DFT results

When CuGaSeS (space group I2_12_12_1, #24) (at 600 K) is calculated with r2SCAN, the single-grain lattice thermal conductivity κl (a axis, 100 nm grain) is 1.8 W/mK, the intragranular κ_lat along the b axis (grain size 100 nm) is 1.9 W/mK and the intragrain lattice thermal conductivity along c for a grain size of 100 nm is 1.8 W/mK. We ran r2SCAN on Be2GeSiP4 (space group I-4, #82) (at 600 K) and found that its single-grain lattice thermal conductivity κl (a axis, 100 nm grain) is 12 W/mK, its intragranular κ_lat along the b axis (grain size 100 nm) is 12 W/mK and its intragrain lattice thermal conductivity along c for a grain size of 100 nm is 11 W/mK. When In7S10 (space group R32, #155) (at 600 K) is calculated with r²SCAN+rVV10, the single-grain lattice thermal conductivity κl (a axis, 100 nm grain) is 0.42 W/mK, the intragranular κ_lat along the b axis (grain size 100 nm) is 0.42 W/mK and the intragrain lattice thermal conductivity along c for a grain size of 100 nm is 0.69 W/mK. When Sr2Sn3O8 (space group P6_3mc, #186) (at 300 K) is calculated with r2SCAN, the single-grain lattice thermal conductivity κl (a axis, 100 nm grain) is 3.6 W/mK, the intragranular κ_lat along the b axis (grain size 100 nm) is 3.6 W/mK and the intragrain lattice thermal conductivity along c for a grain size of 100 nm is 2.5 W/mK. When ZnBeTe2 (space group Pmn2_1, #31) (at 600 K) is calculated with r²SCAN+rVV10, the single-grain lattice thermal conductivity κl (a axis, 100 nm grain) is 5.0 W/mK, the intragranular κ_lat along the b axis (grain size 100 nm) is 3.5 W/mK and the intragrain lattice thermal conductivity along c for a grain size of 100 nm is 3.7 W/mK. We ran r²SCAN+U on Rh2O3(II)-type iron sesquioxide (space group Pbcn, #60) (at 300 K) and found that its single-grain lattice thermal conductivity κl (a axis, 100 nm grain) is 5.8 W/mK, its intragranular κ_lat along the b axis (grain size 100 nm) is 6.1 W/mK and its intragrain lattice thermal conductivity along c for a grain size of 100 nm is 5.9 W/mK. When Pb8MnSi6O21 (space group R-3c, #167) (at 300 K) is calculated with r²SCAN+U, the single-grain lattice thermal conductivity κl (a axis, 100 nm grain) is 0.58 W/mK, the intragranular κ_lat along the b axis (grain size 100 nm) is 0.58 W/mK and the intragrain lattice thermal conductivity along c for a grain size of 100 nm is 0.90 W/mK. When Ca6N2Se3 (space group R-3c, #167) (at 600 K) is calculated with r2SCAN, the single-grain lattice thermal conductivity κl (a axis, 100 nm grain) is 1.1 W/mK, the intragranular κ_lat along the b axis (grain size 100 nm) is 1.1 W/mK and the intragrain lattice thermal conductivity along c for a grain size of 100 nm is 1.8 W/mK. We ran r2SCAN on SrY2S4 (space group Pnma) (at 300 K) and found that its single-grain lattice thermal conductivity κl (a axis, 100 nm grain) is 1.1 W/mK, its intragranular κ_lat along the b axis (grain size 100 nm) is 3.0 W/mK and its intragrain lattice thermal conductivity along c for a grain size of 100 nm is 1.5 W/mK. When La3AgGeTe7 (space group P6_3, #173) (at 300 K) is calculated with r²SCAN+rVV10, the single-grain lattice thermal conductivity κl (a axis, 100 nm grain) is 0.72 W/mK, the intragranular κ_lat along the b axis (grain size 100 nm) is 0.72 W/mK and the intragrain lattice thermal conductivity along c for a grain size of 100 nm is 0.89 W/mK. We ran r2SCAN on RhSbP (space group P2_1/c, #14) (at 300 K) and found that its single-grain lattice thermal conductivity κl (a axis, 100 nm grain) is 9.8 W/mK, its intragranular κ_lat along the b axis (grain size 100 nm) is 12 W/mK and its intragrain lattice thermal conductivity along c for a grain size of 100 nm is 9.9 W/mK. When Mn2Te3O8 (space group C2/c) (at 300 K) is calculated with r²SCAN+U, the single-grain lattice thermal conductivity κl (a axis, 100 nm grain) is 1.7 W/mK, the intragranular κ_lat along the b axis (grain size 100 nm) is 1.3 W/mK and the intragrain lattice thermal conductivity along c for a grain size of 100 nm is 1.7 W/mK. When CsCd4P3 (space group P4/mmm) (at 300 K) is calculated with r²SCAN+rVV10, the single-grain lattice thermal conductivity κl (a axis, 100 nm grain) is 1.5 W/mK, the intragranular κ_lat along the b axis (grain size 100 nm) is 1.5 W/mK and the intragrain lattice thermal conductivity along c for a grain size of 100 nm is 0.48 W/mK. We ran r2SCAN on LiBaBO3 (space group P2_1/c, #14) (at 300 K) and found that its single-grain lattice thermal conductivity κl (a axis, 100 nm grain) is 1.3 W/mK, its intragranular κ_lat along the b axis (grain size 100 nm) is 1.5 W/mK and its intragrain lattice thermal conductivity along c for a grain size of 100 nm is 1.5 W/mK. When AgMnO2 (space group C2/m, #12) (at 300 K) is calculated with r²SCAN+U, the single-grain lattice thermal conductivity κl (a axis, 100 nm grain) is 6.2 W/mK, the intragranular κ_lat along the b axis (grain size 100 nm) is 22 W/mK and the intragrain lattice thermal conductivity along c for a grain size of 100 nm is 12 W/mK. When PtSe (space group P4_2/mmc, #131) (at 600 K) is calculated with r2SCAN, the single-grain lattice thermal conductivity κl (a axis, 100 nm grain) is 9.6 W/mK, the intragranular κ_lat along the b axis (grain size 100 nm) is 9.6 W/mK and the intragrain lattice thermal conductivity along c for a grain size of 100 nm is 8.7 W/mK.